{"formula": "a-HfO2 with an OH site density of 6.7 sites/nm²", "case": "reaction C8H18O3P* + H2O → OctPO3H2 + OH* at a full inhibitor layer of octylphosphonic acid (bound by OctPO3H2 + OH* → PC8H17O3* + H* + H2O; 5.0 per nm²), surface cell area 1.19 nm²", "xc": "rev-vdW-DF2//r2SCAN+rVV10", "remark": "r2SCAN+rVV10 missed its lab check on layers' densities and losses; a higher saddle may lie on the way; an unconfirmed saddle; one patch of a glass that a learned potential made; other bonds change too; the top comes before the co-reactant splits", "activation energy from the adsorbed state [eV]": 0.55, "transition-state energy relative to the separated reactants [eV]": 0.35}
{"formula": "clean (100)-oriented TiN surface", "case": "tricarbonyl(trimethylenemethane)ruthenium adsorbed on a full inhibitor layer of 1,3-diisopropylimidazol-2-ylidene (bound by IiPr → C9H15N2* + ½ H2; 1.7 per nm²), less one molecule per cell,, surface cell area 1.78 nm²", "xc": "transition-state theory on r2SCAN+rVV10", "remark": "not checked against measurements; with estimated vibrations", "molecular desorption activation energy from the local Arrhenius slope at 250 °C [eV]": 1.44, "log10(A_des / s⁻¹) for molecular desorption at 250 °C": 19.7, "lg(k_des/s⁻¹), molecular desorption, T = 150 °C": 2.5, "lg(k_des/s⁻¹), molecular desorption, T = 250 °C": 5.8, "lg(k_des/s⁻¹), molecular desorption, T = 350 °C": 8.0}